Within r2SCAN, the lithium silicide Li13Si4 in Pbam is found to have a real relative permittivity (n² − k²) at 633 nm of 11 and an Im(ε) at 633 nm of 9.7.
Within r2SCAN, the lanthanum cobalt silicide La3Co2Si4 in C2/m is found to have a principal component of the electric field gradient at the cobalt site of -4.86 ×10²¹ V/m², a (Vxx − Vyy)/Vzz at the Co site of 1, a magnitude of CQ(Co) of 49.4 MHz and a max. NQR freq. (Co) of 9.45 MHz.
the potassium silver plutonium selenide KAgPuSe3 in Cmcm was studied in r2SCAN+rVV10, where its effective electron mass in the a direction equals 3.9 m0 and its electron effective mass along c equals 10 m0.
intermetallic Nb2Pd9Cu in P4/mmm was studied in r2SCAN, where its single-crystal elastic constant C11 equals 282 GPa, its single-crystal elastic constant C12 equals 153 GPa, its single-crystal elastic constant C13 equals 159 GPa, its single-crystal elastic constant C33 equals 264 GPa, its single-crystal elastic constant C44 equals 106 GPa and its single-crystal elastic constant C66 equals 104 GPa.
Within r2SCAN, Sc6CN2S3 in C2/m is found to have an average Bader charge of Sc of 1.75 e, an average Bader charge of C of -2.24 e, an average Bader charge of N of -1.97 e and an average Bader charge of S of -1.44 e.
Within r2SCAN, Cs2Pd3P4O14 in Cmc21 is found to have an energy separation ΔE to the next valence band of 0.00 eV.
the calcium platinum phosphide Ca2Pt5P2 in P4/mmm was studied in r2SCAN, where its (ρλ)_max (worst transport axis) equals 35.1 ×10⁻¹⁶ Ω m².
Within r2SCAN, CuAlSnS4 in Imma is found to have a hole effective mass along the c axis of 0.82 m0, a hole mass along the a-axis of 0.83 m0 and a b-axis hole effective mass of 1.5 m0.
Within r2SCAN, Ta2Pt3Zn in P4/mmm is found to have an interband ε2 at 0.5 eV of 31, an interband ε2 at 0.75 eV of 30, an interband ε2 at 1 eV of 37, an interband ε2 at 1.25 eV of 37, an interband ε2 at 1.5 eV of 36 and an interband ε2 at 2 eV of 27.
Ba3CeMgS6 in R-3c was studied in r2SCAN+rVV10, where its magnitude of CQ(S) equals 0.219 MHz and its max. NQR freq. (S) equals 0.119 MHz.
K2Na2Sm4Nb2O13 in C2/c was studied in r2SCAN shifted to the HSE06 gap, where its RI at 589 nm (51° from the c axis) equals 1.91, its n(589 nm) at 25° from the a axis equals 1.92 and its nb(589 nm) equals 1.92.
Within r2SCAN+rVV10, the scandium indium hafnium selenide Sc3In3HfSe8 in R-3m is found to have a Pugh ratio (K/G) of 1.50, a speed of sound (longitudinal) of 3.77 km/s, a transverse acoustic velocity of 2.24 km/s, an average sound velocity of 2.48 km/s, a Debye temperature (ΘD) of 249 K and a κ_min of 0.52 W m⁻¹ K⁻¹.
Within r2SCAN+U, NiTeF6 in R-3 is found to have an effective mass of electrons of 4.90 m0.
Within r2SCAN, intermetallic NiBi in Cmcm is found to have a principal component of the electric field gradient at the nickel site of -1.87 ×10²¹ V/m², a (Vxx − Vyy)/Vzz at the Ni site of 0.47, a magnitude of CQ(Ni) of 7.32 MHz, a max. NQR freq. (Ni) of 3.79 MHz, a principal component of the electric field gradient at the bismuth site of 12.2 ×10²¹ V/m² and a (Vxx − Vyy)/Vzz at the Bi site of 0.23.
Zr5Sn in P-62m was studied in r2SCAN, where its formation energy per atom equals -0.20 eV per atom.
Within r2SCAN, Sn2BaBrF5 in P4/nmm is found to have an average Bader charge of Ba of 1.74 e, an average Bader charge of Sn of 1.55 e, an average Bader charge of Br of -0.72 e and an average Bader charge of F of -0.82 e.
Cu4TeSeS2 in I-4 was studied in r2SCAN, where its PDOS(EF) of copper 3d orbitals per eV per atom of Cu equals 0.48, its PDOS(EF) of tellurium 5s orbitals per eV per atom of Te equals 0.015, its PDOS(EF) of tellurium 5p orbitals per eV per atom of Te equals 1.33, its PDOS(EF) of selenium 4p orbitals per eV per atom of Se equals 0.85 and its PDOS(EF) of sulfur 3p orbitals per eV per atom of S equals 0.66.
Within r2SCAN, the palladium gold antimonide Pd4Au3Sb in I4/mmm is found to have a nearest-neighbour bond length d(Pd–Au) of 2.78 Å and a nearest-neighbour bond length d(Pd–Sb) of 2.78 Å.
Within r2SCAN, TlBa7(BO3)6 in R-3 is found to have an average atomic basin volume of thallium from Bader analysis of 15.9 Å3, an average atomic basin volume of barium from Bader analysis of 24.1 Å3, an average atomic basin volume of boron from Bader analysis of 1.7 Å3 and an average atomic basin volume of oxygen from Bader analysis of 16.2 Å3.
Within r2SCAN, intermetallic La3YAl8 in R3m is found to have an average atomic basin volume of lanthanum from Bader analysis of 23.4 Å3, an average atomic basin volume of yttrium from Bader analysis of 17.6 Å3 and an average atomic basin volume of aluminum from Bader analysis of 21.8 Å3.
intermetallic Ti12ZnGa3 in P4/mmm was studied in r2SCAN, where its nearest-neighbour bond length d(Ti–Ga) equals 2.82 Å, its Ti–Ti nearest-neighbor distance equals 2.82 Å and its nearest-neighbour bond length d(Ti–Zn) equals 2.84 Å.
Within r2SCAN, the hafnium palladium phosphide HfPd5P in P4/mmm is found to have a (ρλ)_max (worst transport axis) of 30.0 ×10⁻¹⁶ Ω m².
Within r2SCAN, intermetallic Y2Rh3PdIn2 in P3m1 is found to have an unscreened Drude plasma frequency ħω_p of 3.81 eV, a lowest principal unscreened plasma frequency of 3.06 eV, an energy of the lowest plasmon mode of 12.02 eV, a plasmonic FOM (−Re ε/Im ε) at 633 nm of 0.27, a fraction of incident sunlight absorbed by an opaque specimen of 39 % and a daylight transmittance of a 10 nm film of 27 %.
Within r2SCAN with spin–orbit coupling, Ag3CuCl4 in I-42m is found to have a valence-band spin-splitting energy of 0.00 meV, a conduction-electron spin splitting of 0.00 meV and a conduction band spin splitting parameter αc of 0.07 eV Å.